DFT results

When Cu2NiSiO4 [P2/m] (+0.8% uniaxial strain along [001]) is calculated with HLE17, the total magnetic moment per atom is 0.25 μB per atom.
When Au2 Mn1 [Immm] (with the lattice vectors of MnPt2) is calculated with DFT (PBEsol), the total magnetic moment per atom is 1.25 μB per atom. In experiments on unstrained Au2 Mn1 (I4/mmm), the saturation moment per atom is 1.16 μB (in a saturating field, field-induced ferromagnetic state, above 20 kOe).
When MnRh2Al [Fm-3m] is calculated with r²SCAN+rVV10, the total magnetic moment per atom is 1.08 μB per atom.
We ran optB88-vdW+SOC on Co2 Sc1 Sn1 [Fm-3m] (at 20 GPa) and found that its total magnetic moment per atom is 0.25 μB per atom. When Co2 Sc1 Sn1 (Fm-3m) at ambient pressure is measured, the saturation moment per atom is 0.255 μB (at 4.2 or 5 K).
We ran DFT (PBEsol) on Ag2 Cr1 In1 O4 [C2/m] (remark: not the ground state) and found that its total magnetic moment per atom is 0.00 μB per atom.
When Cu1 F6 Pt1 [R-3] (uniaxial strain ∥ [0001]: +2%, transverse dimensions constant) is calculated with DFT (PBEsol), the total magnetic moment per atom is 0.12 μB per atom.
When rutile vanadium(IV) oxide [P42/mnm] is calculated with GAM, the total magnetic moment per atom is 0.33 μB per atom.
When S3 Se1 Ti1 V1 [P3m1] is calculated with rVV10, the total magnetic moment per atom is 0.15 μB per atom.
We ran LMBJ on ilmenite-type sodium manganese trichloride and found that its total magnetic moment per atom is 1.00 μB per atom.
We ran HISS on Mn2 Se4 Si1 [Cmmm] and found that its total magnetic moment per atom is 0.00 μB per atom.
We ran hybrid DFT (HSE06) on Co1 Cu1 Zn1 Zr1 [F-43m] and found that its total magnetic moment per atom is 0.46 μB per atom.
When Fe5 Hf1 S6 [P-31m] is calculated with optPBE-vdW (remark: not the ground state), the total magnetic moment per atom is 0.49 μB per atom.
We ran hybrid DFT (HSE06) on F6 Ru1 V1 [R-3] and found that its total magnetic moment per atom is 0.12 μB per atom.
When CoNiCu [P4mm] is calculated with PBEsol+SOC, the total magnetic moment per atom is 0.71 μB per atom.
When manganese aluminum (MnAl) [Pm-3m] ((110)-plane biaxial strain: +1.6%, cell clamped out of plane) is calculated with rSCAN, the total magnetic moment per atom is 1.72 μB per atom.
When Ga1 Mn1 Pt2 [P4/mmm] is calculated with BLYP (remark: not the ground state), the total magnetic moment per atom is 1.03 μB per atom.